Q: What does r²SCAN give for HoCuGe [P6_3/mmc]?
A: The ⟨V_Bader⟩(Ho) is 16.2 Å3, the ⟨V_Bader⟩(Cu) is 16.4 Å3 and the ⟨V_Bader⟩(Ge) is 23.4 Å3.

Q: What does HSE06 give for CaMgB2O5 [P21/c]?
A: The calculated smallest valence-to-conduction band separation at the same k-point is 7.36 eV and the calculated Eg^SOC is 7.36 eV.

Task: estimate the r²SCAN result for SrMnPdAs2 [I-4m2].
Answer: largest sphere-integrated spin magnetic moment 3.86 Bohr magnetons

Task: estimate the r²SCAN result for Ca3LaAl8 [R3m].
Answer: interband ε2 at 0.5 eV 111, interband ε2 at 0.75 eV 55, interband ε2 at 1 eV 29, interband ε2 at 1.25 eV 23, interband ε2 at 1.5 eV 26 and interband ε2 at 2 eV 21

Q: What does r²SCAN+rVV10 give for C2H10Cl2N2Pt [P4/mnc]?
A: The nearest-neighbour bond length d(N–H) is 1.02 angstrom, the nearest-neighbour bond length d(H–C) is 1.09 angstrom, the nearest-neighbour bond length d(N–Pt) is 2.07 angstrom and the nearest-neighbour bond length d(Pt–Cl) is 2.32 angstrom.

Task: estimate the r²SCAN+rVV10 result for NbTeS4 [P-1].
Answer: cell volume per atom 24 Å3/atom

Q: What does r²SCAN+rVV10 shifted to the HSE06 gap give for Rb2CdNp2Se6 [C2/m]?
A: The calculated E_onset − Eg is 0.23 eV, the threshold energy for direct absorption of 10 per micrometer is 2.67 eV, the 589 nm absorption coefficient due to k-conserving transitions is 0.33 per μm and the photovoltaic efficiency limit of a 0.5 μm film from direct optical transitions is 16.1 %.

Task: estimate the r²SCAN+rVV10 result for LaMgBi2 [P4/nmm].
Answer: ⟨V_Bader⟩(La) 25.5 Å3, ⟨V_Bader⟩(Mg) 8.4 Å3 and ⟨V_Bader⟩(Bi) 42.6 Å3

Task: estimate the r²SCAN+rVV10 result for Rb2CeSnSe4 [P2/m].
Answer: energy above the ground-state hull 54 meV per atom, atomisation energy per atom 3.95 eV/atom, density 4.89 g/cm^3 and formation energy per atom including spin-orbit coupling -1.413 eV/atom

Task: estimate the r²SCAN result for LaFeSiN [P4/nmm].
Answer: (ρλ)_max (worst transport axis) 36.9 ×10⁻¹⁶ Ω m² and spin polarization of the current 65 %

Task: estimate the HSE06 result for KIn2Sn2Cl7 [Imm2].
Answer: calculated smallest valence-to-conduction band separation at the same k-point 2.45 eV, calculated Eg^SOC 2.28 eV and calculated smallest direct gap including spin–orbit coupling (SOC) 2.28 eV

Task: estimate the r²SCAN result for K3ScNp2O9 [P-3m1].
Answer: net spin moment 0.0 μB/atom

Task: estimate the r²SCAN+rVV10 shifted to the HSE06 gap result for C5HN7 [P2_1/c].
Answer: threshold energy for direct absorption of 1 per micrometer 3.70 eV, calculated E_onset − Eg 0.01 eV, threshold energy for direct absorption of 10 per micrometer 3.85 eV, 589 nm absorption coefficient due to k-conserving transitions 0.00 per μm and photovoltaic efficiency limit of a 0.5 μm film from direct optical transitions 0.6 %

Task: estimate the HSE06 result for ZnAl2SiO6 [C2/c].
Answer: calculated smallest valence-to-conduction band separation at the same k-point 5.93 eV and calculated Eg^SOC 5.69 eV

Task: estimate the r²SCAN result for Mg3Rh3CuGa2 [P-62m].
Answer: interband ε2 at 3 eV 12 and interband ε2 at 5 eV 8.7

Task: estimate the r²SCAN result for La2PdCuSi2 [P-6m2].
Answer: n(Cu 3d) per atom summed over filled states 9.7, centre of gravity of the occupied Cu 3d states with respect to the Fermi energy -3.11 eV, n(Si 3p) per atom summed over filled states 3.2 and centre of gravity of the occupied Si 3p states with respect to the Fermi energy -2.05 eV

Q: What does r²SCAN give for BiSc2TeO8 [Cmmm]?
A: The visible light transmittance of a 10 nm film is 88 %, the hyperbolic bandwidth is 1.50 eV and the average interband ε₂ between 800 and 2500 nm is 0.01.

Task: estimate the r²SCAN+U result for K2RaU2O7 [I4/mmm].
Answer: effective mass of electrons 4.00 m0

Q: What does r²SCAN give for Sc2Zr3Ge4 [P21/c]?
A: The (ρλ)_max (worst transport axis) is 34.2 ×10⁻¹⁶ Ω m².

Task: estimate the r²SCAN+U result for CaLaMnFeO6 [Pc].
Answer: bulk elastic modulus 186 GPa

Task: estimate the r²SCAN+rVV10 result for TaTe2 (tantalum ditelluride) [Fmm2].
Answer: Fermi-level density of states g(EF) in the presence of SOC 0.30 per eV per atom

Task: estimate the r²SCAN+rVV10 result for KSrHgSb [F-43m].
Answer: ⟨V_Bader⟩(K) 19.9 Å3, ⟨V_Bader⟩(Sr) 21.7 Å3, ⟨V_Bader⟩(Hg) 37.1 Å3 and ⟨V_Bader⟩(Sb) 50.8 Å3

Q: What does r²SCAN give for Pd2ZrGe [Cmcm]?
A: The electric field gradient Vzz at Pd is 4.11 ×10²¹ V/m², the EFG asymmetry parameter η at the Pd site is 0.88, the Pd quadrupolar coupling constant CQ (absolute value) is 65.7 MHz, the highest zero-field quadrupole resonance frequency of the Pd nuclei is 17.7 MHz, the electric field gradient Vzz at Zr is -3.10 ×10²¹ V/m² and the EFG asymmetry parameter η at the Zr site is 0.41.

Task: estimate the r²SCAN result for V6GaGe [Pm-3].
Answer: density of states at the Fermi energy 1.18 per eV per atom